Simulation summary

We ran mBEEF on orthorhombic Ti<sub>2</sub>W<sub>2</sub>Co<sub>2</sub>NiPt (Cmmm) (biaxial ε<sub>∥</sub> = -1%, (001) plane) and found that its theoretical band gap is 0.00 eV.